Calculated properties

formula	symmetry	case	theory	remark	result
LaZn4	Cmcm	-	vdW-DF	-	theoretical band gap 0.00 eV
Nb2MoRu4Ag	P4/mmm	-3% biaxial strain in the (001) plane	DFT (r2SCAN)	-	lattice parameter a 4.241 Å; ρ_calc 10.81 g/cc; ⟨dNN⟩ 2.688 Å; minimum first-shell coordination distance d_min of Mo 2.660 Å; maximum first-shell bond length around molybdenum 2.660 Å; perpendicular strain ε⊥ along the (001) normal 5.667 %
ZrTiMoN3	I4mm	-	DFT (r2SCAN)	-	formation energy per atom -1.38 eV per atom
cubic MnCoAl4O8	F-43m, No. 216	-	DFT (r2SCAN)	not the ground state	net magnetic moment μ 0.57 Bohr magnetons per atom